Task: estimate the HSE06 on r²SCAN geometries result for an O atom (bonded to 2 In, 1 Ga and 1 Zn; 2.31 Å from the defect) at an O vacancy (charge +2; the missing O was bonded to 2 In, 1 Ga and 1 Zn; nearest metals Zn at 1.9 Å, Ga at 2.0 Å, In at 2.3 Å, In at 3.1 Å and In at 3.6 Å) in low-density amorphous InGaZnO<sub>4</sub> (5.24 g/cm³) (remark: such values missed their lab check; a learned potential made the glass; includes a lasting rearrangement of the glass).
Answer: ¹⁷O quadrupole coupling constant (C_Q) -1.31 MHz